We ran MS-PBEl on hexagonal Ti-Au-Al compound TiAuAl [P6$_{3}$/mmc] (-1.5% biaxial strain parallel to (10-10)) and found that its electronic density of states near the Fermi level (within about 0.2 eV) is 0.835 states/eV per atom, its strain energy E$_{s}$ is 5.582 meV atom⁻¹ and its average in-plane stress (tensile positive) is -3.773 GPa.

We ran r²SCAN on orthorhombic V-Cu compound V$_{2}$Cu [Fmmm] (+1.6% biaxial strain parallel to (001)) and found that its electronic density of states near the Fermi level (within about 0.2 eV) is 0.816 states/eV per atom, its average Fermi velocity is 3.469 10⁵ m/s, its strain energy E$_{s}$ is 4.684 meV atom⁻¹ and its average in-plane stress (tensile positive) is 3.967 GPa.

We ran PBEsol on orthorhombic ZrTi$_{2}$C (zirconium titanium carbide) [Cmmm] and found that its electronic density of states near the Fermi level (within about 0.2 eV) is 0.903 states/eV per atom and its average Fermi velocity is 2.702 10⁵ m/s.

We ran r²SCAN on tetragonal CuAgGaBO$_{4}$ [I-4] (at the lattice parameters of NaAgGaBO$_{4}$) and found that its electronic density of states near the Fermi level (within about 0.2 eV) is 0.501 states/eV per atom.

We ran r²SCAN on orthorhombic Zr$_{3}$NbTi$_{2}$Ge$_{4}$ (zirconium niobium titanium germanide) [Amm2] (+0.8% biaxial strain parallel to (100)) and found that its electronic density of states near the Fermi level (within about 0.2 eV) is 0.737 states/eV per atom, its strain energy E$_{s}$ is 1.660 meV atom⁻¹ and its average in-plane stress (tensile positive) is 1.945 GPa.

When hexagonal VTe$_{2}$ (vanadium telluride) [P6$_{3}$mc] (+0.75% biaxial strain parallel to (0001)) is calculated with rev-vdW-DF2 (remark: doubtful: the average over energy may be far from the value at the Fermi level itself, and can even change the other way), the electronic density of states near the Fermi level (within about 0.2 eV) is 0.679 states/eV per atom.

When NbW8 [I4/mmm] (+3% biaxial strain in the (001) plane) is calculated with PBEsol, the electronic density of states near the Fermi level (within about 0.2 eV) is 0.425 states/eV per atom, the strain energy E$_{s}$ is 46.95 meV atom⁻¹ and the average in-plane stress (tensile positive) is 15.32 GPa.

We ran MGGAC on Sc2SbS [R-3m] (on the lattice of Sc2BiS) and found that its electronic density of states near the Fermi level (within about 0.2 eV) is 0.450 states/eV per atom and its average Fermi velocity is 4.854 10⁵ m/s.

When A15 Nb$_{3}$Te is calculated with AM05, the electronic density of states near the Fermi level (within about 0.2 eV) is 0.519 states/eV per atom.

We ran vdW-DF2 on TiNbCo6 [Fm-3m] and found that its electronic density of states near the Fermi level (within about 0.2 eV) is 1.186 states/eV per atom, its shear modulus (VRH average) is 104.3 GPa, its E$_{Hill}$ is 264.9 GPa, its elastic modulus C$_{11}$ is 289.2 GPa, its elastic modulus C$_{12}$ is 143.8 GPa and its elastic modulus C$_{44}$ is 132.8 GPa.

When orthorhombic MoNb$_{2}$C (molybdenum niobium carbide) [Cmcm] (at the lattice parameters of MoCr$_{2}$C) is calculated with PBEsol, the electronic density of states near the Fermi level (within about 0.2 eV) is 0.447 states/eV per atom.

When tetragonal Ir-Co compound IrCo$_{8}$ [I4/mmm] is calculated with SOGGA, the electronic density of states near the Fermi level (within about 0.2 eV) is 1.290 states/eV per atom, the spin polarization near E$_{F}$ is -45.67 % and the highest spin moment of any atom is 1.610 μ_B.

When V2NbGa2 [P4/mbm] (-2.4% uniaxial strain along [110], other dimensions held) is calculated with v2-sregTM, the electronic density of states near the Fermi level (within about 0.2 eV) is 0.486 states/eV per atom.

When CaIrPd [Imma] (on the lattice of CaIrNi) is calculated with r2SCAN+rVV10, the electronic density of states near the Fermi level (within about 0.2 eV) is 0.515 states/eV per atom.

We ran r2SCAN+SOC on orthorhombic Ti-Rh compound Ti$_{3}$Rh [Cmcm] and found that its electronic density of states near the Fermi level (within about 0.2 eV) is 0.836 states/eV per atom.

We ran PBEsol on tetragonal Ti-Ru-Al compound Ti$_{3}$Ru$_{5}$Al$_{2}$ [P4/mmm] (at the lattice parameters of Ti$_{3}$Co$_{5}$Al$_{2}$) (remark: doubtful) and found that its electronic density of states near the Fermi level (within about 0.2 eV) is 0.404 states/eV per atom.